rhombohedral SnTiBa2S6 in R-3, #148; GGA-PBEsol (remark: doubtful: the cell and its end members may not have kept one structure); energy of mixing from BaSnS3 and BaTiS3 in the R-3c structure 27.89 meV/atom